DFT results

Q: What does r2SCAN give for Ba3Rh7P2 (space group R-3m)?
A: The B_0 is 96 GPa.

Q: What does r2SCAN give for TiPdPt14 (space group P4/mmm, no. 123)?
A: The optical dielectric constant (real part, 633 nm) is -23 and the imaginary part of the relative permittivity at 633 nm is 29.

Q: What does r2SCAN give for RhO(PO4) (space group C2/c)?
A: The volume magnetization μ_0M is 0.18 T and the spin polarization at the Fermi level is -59 %.

Task: estimate the r2SCAN result for Cs3MgZn2F9 (space group P-3m1, no. 164).
Answer: conduction-band effective mass parallel to the ab plane 0.49 m₀ and conduction-band effective mass along c 0.54 m₀

Task: estimate the r2SCAN result for Ti13In3 (space group Amm2, no. 38).
Answer: volume magnetization μ_0M 0.059 T and spin polarization at the Fermi level 9 %

Q: What does r2SCAN give for Hf3Pt4Sb4 (space group I-42m, no. 121)?
A: The mean Bader charge on hafnium atoms is 1.83 e, the mean Bader charge on platinum atoms is -1.48 e and the mean Bader charge on antimony atoms is 0.10 e.

Q: What does r2SCAN give for cubic CaZrF6?
A: The computed energy band gap is 7.70 eV.

Task: estimate the r2SCAN result for ScPtAl4 (space group Cmcm, no. 63).
Answer: interband ε_2 at 0.5 eV 57, interband ε_2 at 0.75 eV 41, interband ε_2 at 1 eV 34, interband ε_2 at 1.25 eV 34, interband ε_2 at 1.5 eV 34 and interband ε_2 at 2 eV 26